{"compound": "the reaction CHC(O)CHCO* → OCCHCO* + CH* on Co(0001)", "method": "rev-vdW-DF2", "remark": "not checked against measurements", "ΔrE for separately adsorbed species [eV]": -0.31}
{"compound": "gas-phase dissociation Co(MeCp)H → Co(MeCp) + H", "method": "r²SCAN-D4//ωB97X-D3(BJ)", "remark": "not checked against measurements", "bond cleavage energy at 0 K [eV]": 3.08}
{"compound": "H2O adsorbed on bare AlN(10-10)", "system": "coverage 1.08 per nm², reacted: split into OH (on Al) and H (on N), 1 O-H bond opened", "method": "r²SCAN+rVV10", "dispersion component of the adsorption energy from the nonlocal correlation functional [eV]": -0.10}
{"compound": "β-Si3N4(0001) slab terminated by 6.0 NH2 and 6.0 NH per square nanometer of surface", "system": "N atom (in C2H10HfN3; bonded to 2 H and Hf; one of 2 alike) of the adsorbed product of the step N-Hf(NH2)(NMe2)2* + NH3 → N-Hf(NH2)2(NMe2)* + HNMe2 (earlier: Hf(NMe2)4 binds at N-H and loses NMe2 as HNMe2, then NH3 replaces the grafted group's NMe2 with NH2, releasing HNMe2), areal coverage of 0.67 per square nanometer", "method": "HSE06 ΔSCF on r²SCAN+rVV10 geometries", "remark": "not checked against measurements; the product may have lower forms", "N 1s BE shift from N with 3 bonded H neighbors in NH3 vapor [eV]": -4.52}
{"compound": "InH2(PH3) + H⁺ + 2e⁻ channel in the electron ionization of gas-phase InH3(PH3)", "method": "r²SCAN-D4//ωB97X-D3(BJ)", "remark": "not checked against measurements", "thermochemical reaction threshold ΔE(0 K) [eV]": 16.58}
{"compound": "Si2H6* → SiH3SiH2* + H* on Mo(110) precovered with 8.9 Cl/nm²", "system": "slab cell with a surface area of 1.12 nm²", "method": "r²SCAN+rVV10//rev-vdW-DF2", "remark": "the same calculation in rev-vdW-DF2 missed its lab check on clean surfaces' barriers; the layer rearranges into a higher form than its reference, and a lower one may exist; an adsorbed state may be short-lived; the barrier may be far too high, as the top wasn't joined to the reactant; getting through the layer probably has a higher barrier; no saddle, as the path falls straight to the products", "energy of the highest point on the proposed reaction path with respect to the isolated adsorbed products [eV]": 0.49}
{"compound": "fluorine interstitial (F_i) in a-In-Ga-Zn-O with In:Ga:Zn = 2:1:1", "system": "fluoride site in the -1 state, F bound to 2 In (2.11, 2.30 Å), EF at the CB edge, ref. ½F2", "method": "HISS", "remark": "a learned potential made the glass; not checked against measurements; one site in one model; includes a lasting rearrangement of the glass", "E_form, charge state -1 [eV]": -3.63}
{"compound": "bare RuAl(110)", "system": "surface Ru atom (bonded to 6 Al and 4 Ru, and to C of the adsorbate; 0.1 Å above the adsorbate-free surface's top heavy atom; one of 2 alike) beside intact adsorbed CH3, coverage 1.00 per nm²", "method": "r²SCAN on r²SCAN+rVV10 geometries", "ground-state QTAIM charge of Ru [e]": -1.52, "net Bader charge of the core-ionized ruthenium atom, core-hole charge included [e]": -1.39}